Simulation summary

* reaction step from Zn(C₂H₅)* and MoO₂F₂* to Zn(C₂H₅)F* and MoO₂F* on the Mo(110) facet: rev-vdW-DF2 (remark: this method missed its lab check; only an estimate, as no saddle converged) activation barrier from reactants adsorbed at infinite separation 0.48 eV
* elementary step CH₂CHCHO* + O* → CH₂CHCO* + OH* on Ru(0001): rev-vdW-DF2 (remark: this method missed its lab check) activation barrier from reactants adsorbed at infinite separation 1.44 eV
* elementary step RhCl(CO)₂* + O* → RhCl(CO)* + CO₂* on Rh(211): rev-vdW-DF2 (remark: this method missed its lab check; the saddle is only one stage's, and another may be higher; DFT didn't follow the whole path) activation barrier from reactants adsorbed at infinite separation 1.18 eV
* IrF₆* + Si* → IrF₅* + SiF* on Ir(111) (7.8 Si/nm² precoverage), supercell area of 1.03 nm²: r2SCAN+rVV10//rev-vdW-DF2 (remark: the same calculation in rev-vdW-DF2 missed its lab check on clean surfaces' barriers; the surface itself rearranges; an adsorbed state may be short-lived; it may split as it lands; only an estimate, as no saddle converged; the top lies below the separated reactants or products) activation barrier from reactants adsorbed at infinite separation -1.04 eV